DFT results

* GeSiO4 [P2_1]: PBEsol longest center-to-vertex distance in the Si coordination polyhedron 1.631 Å
* Pt2PdNiSi4 [Pm], +1.2% biaxial strain in the (100) plane: PBE longest center-to-vertex distance in the Si coordination polyhedron 2.897 Å, perpendicular strain ε⊥ along the (100) normal -0.920 %
* VSi [Amm2]: PBE longest center-to-vertex distance in the Si coordination polyhedron 2.990 Å
* Ti3HfSi4 [P2_1/m], (001) biaxial strain, ε = +3%: PBE longest center-to-vertex distance in the Si coordination polyhedron 2.871 Å, perpendicular strain ε⊥ along the (001) normal -1.606 %
* Ta2HfSi6 [C222]: PBE longest center-to-vertex distance in the Si coordination polyhedron 3.386 Å
* orthorhombic tridymite (SiO2) [C222_1], (100) biaxial strain, ε = +2%: PBE longest center-to-vertex distance in the Si coordination polyhedron 1.628 Å
* Ti4Si3Ge [P2/m], uniaxial strain ε = +0.75% along [100]: PBE longest center-to-vertex distance in the Si coordination polyhedron 3.068 Å, mean transverse strain ε_trans -0.195 %
* SnGe2Si [Cm], -1.5% uniaxial strain along [100]: PBE longest center-to-vertex distance in the Si coordination polyhedron 2.640 Å, mean transverse strain ε_trans 0.291 %
* NiPtSi2 [Pmn2_1]: PBEsol longest center-to-vertex distance in the Si coordination polyhedron 2.735 Å
* SnSiO4 [P2_1/c], uniaxial strain ε = -1% along [100]: PBEsol longest center-to-vertex distance in the Si coordination polyhedron 1.880 Å, mean transverse strain ε_trans 0.272 %
* Co4NiSi10 [C2/m], +1.6% uniaxial strain along [001]: PBE longest center-to-vertex distance in the Si coordination polyhedron 2.765 Å, mean transverse strain ε_trans -0.577 %
* SnGe3Si2N8 [Pm], -1.6% biaxial strain in the (001) plane: PBEsol longest center-to-vertex distance in the Si coordination polyhedron 1.797 Å, perpendicular strain ε⊥ along the (001) normal 1.010 %
* CrB-type CaSi [Cmcm]: PBEsol longest center-to-vertex distance in the Si coordination polyhedron 2.431 Å
* GeSi3C3Sn [Cm], +0.75% biaxial strain in the (001) plane: r²SCAN longest center-to-vertex distance in the Si coordination polyhedron 1.978 Å, perpendicular strain ε⊥ along the (001) normal -0.476 %
* Pt2LaGeSi [Pmm2]: PBEsol longest center-to-vertex distance in the Si coordination polyhedron 2.485 Å
* Ni2Co3Si10 [C2/m], uniaxial strain ε = +1% along [010]: PBE longest center-to-vertex distance in the Si coordination polyhedron 2.714 Å, mean transverse strain ε_trans -0.293 %
* SnSi2O6 [C2], (010) biaxial strain, ε = +2.4%: PBE longest center-to-vertex distance in the Si coordination polyhedron 1.651 Å, perpendicular strain ε⊥ along the (010) normal -0.559 %
* Pt2MoSi3 [Pmc2_1], uniaxial strain ε = -1.5% along [001]: PBE longest center-to-vertex distance in the Si coordination polyhedron 2.713 Å, mean transverse strain ε_trans 0.386 %
* CoPt3GeSi3 [Pm], (001) biaxial strain, ε = -0.5%: r²SCAN longest center-to-vertex distance in the Si coordination polyhedron 2.731 Å, perpendicular strain ε⊥ along the (001) normal 0.477 %
* Si5C3 [Cm], -2.4% biaxial strain in the (001) plane: r²SCAN longest center-to-vertex distance in the Si coordination polyhedron 2.259 Å, perpendicular strain ε⊥ along the (001) normal 1.510 %
* SiGe3N4O2 [P1], +0.8% uniaxial strain along [010]: PBE longest center-to-vertex distance in the Si coordination polyhedron 1.750 Å, mean transverse strain ε_trans -0.194 %
* TiSiO4 [Pmma], (001) biaxial strain, ε = +2.25%: PBE longest center-to-vertex distance in the Si coordination polyhedron 1.643 Å, perpendicular strain ε⊥ along the (001) normal -3.287 %